In₄PAs₂Sb [P3m1, trigonal] | optB88-vdW | E_form: -0.17 eV per atom
ZrSnGe2O8 [Cmmm] | SCAN | E_form: -2.28 eV per atom